First-principles data

According to B2GP-PLYP-D3(BJ)//ωB97X-D3(BJ), the gas-phase dissociation SiBr(OMe)3 → SiBr(OMe)2 + OCH3 (remark: not checked against measurements) has a 0 K bond dissociation energy of 5.16 eV. According to ωB97M-V//ωB97X-D3(BJ), the gas-phase dissociation ZnMe(NEtMe) → ZnMe + NEtMe (remark: not checked against measurements) has a 0 K bond dissociation energy of 2.99 eV. At the ωB97M-V//ωB97X-D3(BJ) level, the gas-phase bond fission of BHBr yielding BH + Br (remark: not checked against measurements) shows a 0 K bond dissociation energy of 3.51 eV. According to B2GP-PLYP-D3(BJ)//ωB97X-D3(BJ), the gas-phase dissociation SnH2(py) → SnH2 + pyridine (py: pyridine) (remark: not checked against measurements) has a 0 K bond dissociation energy of 0.99 eV. According to ωB97M-V//ωB97X-D3(BJ), the gas-phase bond fission of WF3 yielding WF2 + F (remark: not checked against measurements; a ground state's spin is unsure) has a 0 K bond dissociation energy of 5.11 eV. At the B2GP-PLYP-D3(BJ)//ωB97X-D3(BJ) level, the gas-phase bond fission of CrOBr3 yielding CrBr3 + O (remark: not checked against measurements; spin-contaminated) shows a 0 K bond dissociation energy of 4.06 eV. At the ωB97M-V//ωB97X-D3(BJ) level, the gas-phase dissociation Ti(SH)2 → Ti(SH) + SH (remark: not checked against measurements) shows a 0 K bond dissociation energy of 3.74 eV. According to PBE0-D3(BJ)//ωB97X-D3(BJ), ScI2(OH) → ScI2 + OH (gas phase) (remark: not checked against measurements) has a 0 K bond dissociation energy of 5.32 eV. According to ωB97M-V//ωB97X-D3(BJ), the gas-phase dissociation W(PF3)2 → W(PF3) + PF3 (remark: not checked against measurements; a ground state's spin is unsure) has a 0 K bond dissociation energy of 1.66 eV. According to PBE0-D3(BJ)//ωB97X-D3(BJ), GaCl3(PH3) → GaCl3 + PH3 (gas phase) (remark: not checked against measurements) has a 0 K bond dissociation energy of 0.74 eV. At the PBE0-D3(BJ)//ωB97X-D3(BJ) level, the gas-phase bond fission of GaCl2(NH2) yielding GaCl(NH2) + Cl (remark: not checked against measurements) shows a 0 K bond dissociation energy of 4.29 eV. According to r2SCAN-D4//ωB97X-D3(BJ), the gas-phase bond fission of CF3CN yielding CF3C + N (parent molecule: trifluoroacetonitrile) (remark: not checked against measurements) has a 0 K bond dissociation energy of 9.04 eV. At the B2GP-PLYP-D3(BJ)//ωB97X-D3(BJ) level, the gas-phase dissociation ZnMe(O2CH) → Zn(O2CH) + CH3 (remark: not checked against measurements) shows a 0 K bond dissociation energy of 3.06 eV. According to CCSD(T)//ωB97X-D3(BJ), homolytic cleavage of the Mg–H bond in gaseous MgH (remark: not checked against measurements) has a 0 K bond dissociation energy of 1.26 eV. According to ωB97M-V//ωB97X-D3(BJ), the gas-phase bond fission of SiCl2(AsH3) yielding SiCl(AsH3) + Cl (remark: not checked against measurements) has a 0 K bond dissociation energy of 4.32 eV. At the CCSD(T)//ωB97X-D3(BJ) level, the gas-phase bond fission of WO2F2 yielding WOF2 + O (remark: not checked against measurements) shows a 0 K bond dissociation energy of 7.03 eV. According to B2GP-PLYP-D3(BJ)//ωB97X-D3(BJ), the gas-phase dissociation TaCl3 → TaCl2 + Cl (remark: not checked against measurements; a ground state's spin is unsure) has a 0 K bond dissociation energy of 4.87 eV. According to B2GP-PLYP-D3(BJ)//ωB97X-D3(BJ), the gas-phase bond fission of Mo(CF3)F5 yielding Mo(CF3)F4 + F (remark: not checked against measurements) has a 0 K bond dissociation energy of 3.48 eV. At the CCSD(T)//ωB97X-D3(BJ) level, InF3(C2H4) → InF3 + C2H4 (gas phase) (remark: not checked against measurements) shows a 0 K bond dissociation energy of 0.75 eV. At the ωB97M-V//ωB97X-D3(BJ) level, the gas-phase dissociation YCl3(OH2) → YCl2(OH2) + Cl (remark: not checked against measurements) shows a 0 K bond dissociation energy of 5.64 eV. According to ωB97M-V//ωB97X-D3(BJ), the gas-phase bond fission of HfI2 yielding HfI + I (remark: not checked against measurements; includes a large, rough spin-orbit shift; spin-contaminated) has a 0 K bond dissociation energy of 3.72 eV. According to ωB97M-V//ωB97X-D3(BJ), the gas-phase dissociation Cu(nacnac)(NH3) → Cu(nacnac) + NH3 (nacnac: N,N'-dimethyl-2,4-pentanediiminato) (remark: not checked against measurements) has a 0 K bond dissociation energy of 0.73 eV. At the PBE0-D3(BJ)//ωB97X-D3(BJ) level, the gas-phase dissociation SnMe2(NH2) → SnMe2 + NH2 (remark: not checked against measurements) shows a 0 K bond dissociation energy of 2.12 eV. According to r2SCAN-D4//ωB97X-D3(BJ), the gas-phase dissociation GeMe3(OtBu) → GeMe3 + OtBu (remark: not checked against measurements) has a 0 K bond dissociation energy of 3.77 eV. At the B2GP-PLYP-D3(BJ)//ωB97X-D3(BJ) level, the gas-phase dissociation TaCl2(NH2) → TaCl2 + NH2 (remark: not checked against measurements; a ground state's spin is unsure) shows a 0 K bond dissociation energy of 4.48 eV. At the ωB97M-V//ωB97X-D3(BJ) level, the gas-phase bond fission of SiBr3I yielding SiBr3 + I (remark: not checked against measurements) shows a 0 K bond dissociation energy of 2.93 eV. According to B2GP-PLYP-D3(BJ)//ωB97X-D3(BJ), the gas-phase dissociation PH2(NH2) → PH2 + NH2 (remark: not checked against measurements) has a 0 K bond dissociation energy of 3.13 eV. At the PBE0-D3(BJ)//ωB97X-D3(BJ) level, the gas-phase bond fission of SiClBr2 yielding SiClBr + Br (remark: not checked against measurements) shows a 0 K bond dissociation energy of 2.35 eV. At the PBE0-D3(BJ)//ωB97X-D3(BJ) level, the gas-phase dissociation GeMe(NH2) → Ge(NH2) + CH3 (remark: not checked against measurements) shows a 0 K bond dissociation energy of 2.68 eV. At the B2GP-PLYP-D3(BJ)//ωB97X-D3(BJ) level, the gas-phase bond fission of OsOF2 yielding OsOF + F (remark: not checked against measurements) shows a 0 K bond dissociation energy of 4.77 eV. According to r2SCAN-D4//ωB97X-D3(BJ), the gas-phase dissociation ZnH(SiMe3) → ZnH + SiMe3 (remark: not checked against measurements) has a 0 K bond dissociation energy of 2.68 eV. According to ωB97M-V//ωB97X-D3(BJ), the gas-phase bond fission of CrO2Cl yielding CrOCl + O (remark: not checked against measurements; unsure, as CCSD(T) disagrees) has a 0 K bond dissociation energy of 4.17 eV.